Crystal & System & Functional & Remark & Result \\
\hline
reaction Ru(EtCp)2* → Ru(EtCp)* + (EtCp)* on Ru(0001) precovered with 7.5 CO per nm² & A = 1.59 nm² & optB88-vdW//rev-vdW-DF2 & the same calculation in rev-vdW-DF2 missed its lab check on clean surfaces' barriers; DFT didn't follow the whole path & activation barrier from the adsorbed reactant 1.31 eV \\
Ir(hfac)(CO)2* → Ir(CF3C(O)CC(CF3)O)(CO)2* + H* on Ir(111) + 5.6 CO/nm² & 1.61 nm² cell, hfac: hexafluoroacetylacetonate & optB88-vdW//rev-vdW-DF2 & the same calculation in rev-vdW-DF2 missed its lab check on clean surfaces' barriers & activation barrier from the adsorbed reactant 0.87 eV; energy of the transition state relative to the gas-phase reactant -0.72 eV \\
the reaction BH2F* → BH2* + F* on Rh(100) & - & RPBE//rev-vdW-DF2 & the path may rise further; only an estimate, as no saddle converged; further bonds break past the saddle & activation barrier from the adsorbed reactant 0.01 eV; energy of the transition state relative to the gas-phase reactant 0.05 eV \\
the reaction Mo((CH3)3CN)2(N(CH3)2)2* → Mo(CH3C(CH2)(CH3)N)((CH3)3CN)(N(CH3)2)2* + H* on Mo(321) precovered with 7.8 O per nm² & 1.67 nm² cell & optB88-vdW//rev-vdW-DF2 & the same calculation in rev-vdW-DF2 missed its lab check on clean surfaces' barriers; the layer rearranges into a higher form than its reference, and a lower one may exist; it may split as it lands & activation barrier from the adsorbed reactant 0.86 eV \\
CH2C(O)CHCC(ads) → CHC(O)CHCC(ads) + H(ads) on RuAl(110) with mixed Al/Ru termination & - & rev-vdW-DF2 & this method missed its lab check & activation barrier from the adsorbed reactant 0.76 eV \\